Simulation summary

According to r²SCAN+rVV10 on rev-vdW-DF2 geometries, 1H-NbS₂ monolayer, free-standing, with one top-side S point vacancy and one Zr atom (remark: not checked against measurements; noisy, as this method makes the sheet falsely magnetic) has an Ea for penetration of the sheet from above, from the landing site of 1.83 eV and an out-of-plane diffusion barrier across the sheet from the bottom side, from the landing site of 2.24 eV.